Calculations on LaPd$_{2}$Si [R-3m, rhombohedral] (with the lattice vectors of LaPd$_{2}$Ga) with r²SCAN yield a lowest Γ-point phonon frequency excluding acoustic modes (imaginary reported as negative) of 75.64 1/cm.

Calculations on ZrNi$_{2}$Cu [P4/mmm, tetragonal] with GGA-PBEsol yield an incompressibility of 169 GPa.

Calculations on BaTiN2 [P4/nmm] (on the lattice of BaHfN2) with sX-LDA yield a calculated direct gap E$_{g}$,dir of 1.963 eV.

Calculations on Ti$_{2}$AgAl$_{3}$ [Cmmm, orthorhombic] with PET-OMat-S (machine-learned potential) yield an incompressibility of 104 GPa.

Calculations on Pt$_{3}$Ag$_{2}$ [P-3m1, trigonal] with GGA-PBEsol yield a phonon-induced electrical resistivity parallel to the basal plane at 300 K of 7.032 μΩ-cm, a c-axis electron-phonon resistivity at 300 K of 14.05 μΩ-cm, a λ of 0.288 and an electron mean free path λ (300 K) of 9.712 nm.

With PET-OMAD-S (machine-learned potential), we obtain for Sr4SSe3 [P4/mmm] an incompressibility of 47 GPa.

Calculations on KNa$_{2}$TlBrCl$_{3}$ [Pm, monoclinic] ((001)-plane biaxial strain: -1.5%) with r²SCAN yield a lowest Γ-point phonon frequency excluding acoustic modes (imaginary reported as negative) of 46.37 1/cm.

Calculations on HfSn3O8 [P-4m2] (-1% uniaxial strain along [001]) with optB88-vdW yield a cell volume per atom of 14 Å3/atom.

With DFT-LDA, we obtain for Ag$_{2}$HgGeSe$_{2}$Te$_{2}$ [Fmm2, orthorhombic] (under uniaxial strain of +1.5% in the [100] direction) an energy relative to the unstrained structure of 0.697 meV per atom and a tension-positive uniaxial stress of 0.529 GPa.

Calculations on Sc2C [R-3m] (on the lattice of Y2C) with MS2 yield a DOS near E$_{F}$ (about ±0.2 eV) of 1.032 states/eV per atom and an average electron speed at the Fermi level of 1.872 10⁵ m/s.

With r2SCAN+rVV10, we obtain for Hf$_{6}$TeSe$_{3}$ [Amm2, orthorhombic] ((001)-plane biaxial strain: +0.5%) a DOS near E$_{F}$ (about ±0.2 eV) of 0.326 states/eV per atom, an energy relative to the unstrained structure of 0.868 meV per atom and a half-trace of the in-plane stress tensor (compression negative) of 1.256 GPa.

Calculations on Hg5S2SeTe2 [R3m] with PET-OMat-S (machine-learned potential) yield a C$_{44}$ of 12.61 GPa, a Voigt-Reuss-Hill Poisson ratio ν$_{VRH}$ of 0.341, a polycrystalline longitudinal elastic wave velocity v$_{l}$ of 2.808 km/s, a transverse elastic wave velocity in the polycrystal of 1.381 km/s and a Debye temperature from elastic constants of 146.0 K.

With GGA-PBEsol, we obtain for Li$_{2}$GaScO$_{4}$ [I-4, tetragonal] a CBM effective mass of 0.54 m₀.

Calculations on NbPd$_{2}$Al$_{3}$ [P4/mmm, tetragonal] with GGA-PBEsol yield an intrinsic resistivity at 300 K of 19 μΩ-cm.

Calculations on InNbO$_{3}$ [R3m, rhombohedral] with r2SCAN+D3(BJ) yield a heat of formation of -2.2 eV per atom.

With SevenNet-0 (machine-learned potential), we obtain for ScPd$_{4}$Au [F-43m, cubic] a lowest Γ-point phonon frequency excluding acoustic modes (imaginary reported as negative) of -62.16 1/cm.